{"formula": "Ta2Nb2FePt", "sg": "Cmmm", "case": "2 + 2 superlattice", "xc": "DFT-r2SCAN", "V/N [Å³/atom]": 17}
{"formula": "CdSbP", "sg": "R3m", "xc": "DFT (LDA)", "V/N [Å³/atom]": 22}
{"formula": "V2SnSb", "sg": "Pmma", "case": "2 + 2 superlattice", "xc": "DFT-r2SCAN", "V/N [Å³/atom]": 20}
{"formula": "OsRuAl4", "sg": "No. 26", "case": "periodic 1/1 multilayer", "xc": "DFT-r2SCAN", "V/N [Å³/atom]": 14}